First-principles data

According to r²SCAN ΔSCF on r²SCAN+rVV10 geometries, a C atom (bonded to H, C and 2 Co) of intact adsorbed dicobalt hexacarbonyl tert-butylacetylene on fluorinated monoclinic HfO2(-111), with 18.3 F per nm² (coverage 0.76 per nm²) (remark: not checked against measurements; the surface is metastable, as it has a lower form; a bond of the surface opens) has an initial-state part of the C 1s shift (relative to C bonded to H, C and 2 Co in gaseous CCTBA) of 0.86 eV. At the r²SCAN ΔSCF on r²SCAN+rVV10 geometries level, a C atom (in C5H5Mg; bonded to H, 2 C and Mg; one of 5 alike) of the adsorbed product of the step N-H* + MgCp2 → N-Mg(C5H5)* + CpH on TiN(111) slab capped by a complete layer of NH in place of the next N plane (at a coverage of 1.08/nm²) (remark: not checked against measurements; an idealized termination; the product may have lower forms) shows an initial-state part of the C 1s shift (relative to C bonded to H, 2 C and Mg in gaseous MgCp2, after adding the adsorbate-free surface's work function) of -1.06 eV. According to r²SCAN ΔSCF on r²SCAN+rVV10 geometries, a C atom (bonded to 3 H and C; one of 3 alike) of intact adsorbed dicobalt hexacarbonyl tert-butylacetylene on adsorbate-free Ru(0001) (at a coverage of 0.63/nm²) (remark: not checked against measurements; partly dissociated, with a bond stretched by over 18%) has an initial-state part of the C 1s shift (relative to C bonded to 3 H and C in gaseous CCTBA, after adding the adsorbate-free surface's work function) of 0.05 eV. According to r²SCAN ΔSCF on r²SCAN+rVV10 geometries, a C atom (in C9H21O3Ti; bonded to 3 H and C; one of 6 alike) of the adsorbed product of the step O-H* + Ti(OiPr)4 → O-Ti(OiPr)3* + iPrOH on (0001)-oriented α-Al2O3 with its surface hydroxylated to 15.3 bridging OH per nm² (at a coverage of 0.73/nm²) (remark: not checked against measurements; the product may have lower forms) has an initial-state part of the C 1s shift (relative to C bonded to 3 H and C in gaseous Ti(OiPr)4) of -0.44 eV. According to r²SCAN ΔSCF on r²SCAN+rVV10 geometries, a C atom (in C9H24HfN3; bonded to 3 H and C; one of 3 alike) of the adsorbed product of the step O-H* + Hf(NEtMe)4 → O-Hf(NEtMe)3* + HNEtMe on La2O3(0001) (hexagonal, hydroxylated, 10.0 OH/nm²) (at a coverage of 0.83/nm²) (remark: not checked against measurements; one of several forms of this termination; the surface is metastable, as it has a lower form; the product may have lower forms) has an initial-state effect on the C 1s BE shift relative to the C atom bonded to 3 H and C in Hf(NEtMe)4 vapor of -0.45 eV. At the PBEsol ΔSCF on HSE06 geometries level, a C atom (bonded to 1 H at 1.11 Å and 3 Si at 1.86 to 1.90 Å; bonded to the added H; 1.1 Å into the 4H-SiC from the interface at the C face (000-1) of 4H-SiC) at interstitial H (charge 0; spin moment 1 μB; 2.1 Å into the 4H-SiC from the interface at the C face (000-1) of 4H-SiC) in a stack of nitrided SiO2 on the 4H-SiC{0001} faces (remark: atoms' shifts narrowly missed their lab check; one small model of the interface) shows an initial-state C 1s CLS vs. the mean line of the defect-free 4H-SiC interior of -0.02 eV and a total minus initial-state C 1s core-level shift, both referenced to the mean line inside defect-free 4H-SiC of 0.17 eV.